Computed values

| crystal | space group | system | functional | remark | result |
|---|---|---|---|---|---|
| LuAgV4O12 | P-1, no. 2 | neutral oxygen vacancy (site 6 of 6), 36 atoms per supercell | PBE+U | - | calculated gap between filled and empty levels 1.160 eV |
| TiNbAl6 | P4/mmm, no. 123 | - | TPSS | - | density of states within about 0.4 eV of the Fermi level 0.325 states/eV per atom |
| W3GeSi5 | Fmm2, no. 42 | neutral oxygen interstitial, 27-atom supercell, referenced to the pure elements | PBE | doubtful: it includes the strain energy of another functional's geometry | formation energy 1.95 eV |
| NaCl-type lutetium mononitride | - | - | PET-MAD-S 1.6 (machine-learned potential) | - | longitudinal speed of sound in a polycrystal 5.542 km/s; transverse speed of sound in a polycrystal 3.553 km/s; elastic Debye temperature 493.1 K |
| ScRh3B | Pm-3m, no. 221 | carbon replacing boron, x_C = 12.5% | LAK | - | density of states within about 0.4 eV of the Fermi level 0.476 states/eV per atom |
| NbMoCN(11-20) surface | P3m1, no. 156 | 4.4 Å thick | r2SCAN | doubtful: it includes the strain energy of another functional's geometry | surface energy 2.72 J/m2 |
| RbLiO | P63/mmc, no. 194 | lead replacing lithium, 1 in every 8 substituted | LDA (VWN) | doubtful: the moment doesn't fit the electron count, so bands are partly filled on this k-mesh | net spin moment of the cell 0.875 μB; largest spin moment on one atom 0.141 μB |
| AcN | P63mc | Si substituting for N, 16.7% Si | r2SCAN | - | lattice constant a 4.369 Å; lattice constant c 6.535 Å; mean distance from the doped site to its 4 nearest neighbours 3.009 Å; change in volume per atom 8.214 % |